Simulation summary

crystal; symmetry; system; method; average volume per atom [A^3/atom]
monoclinic ScVTa2O8; P2, #3; +3% biaxial strain parallel to (001); r²SCAN; 11.7